Computed values

At the rev-vdW-DF2 level, (CH₃)₂NNH₂* → N(CH₃)₂* + NH₂* on Ir(111) precovered with 11.6 F atoms/nm² (1.03 nm² cell) (remark: this method missed its lab check on clean surfaces' barriers) shows a forward activation barrier from the adsorbed reactant of 0.83 eV and an ETS(covered) − ETS(clean), both relative to the gas phase of -1.46 eV.